bare Mo(110) surface, Cl atom (bonded to 3 Mo of the surface; one of 2 alike) of reacted SOCl2 (split into S (on Mo), O (on Mo) and 2 × Cl (on Mo)), coverage 0.89 × 10¹⁴ cm⁻² / r2SCAN+rVV10 (remark: other products may be lower) / shortest Cl–Mo bond length to the surface: 2.51 Å / longest Cl–Mo bond length to the surface: 2.58 Å / perpendicular height above the outermost heavy atom of the adsorbate-free substrate: 1.9 Å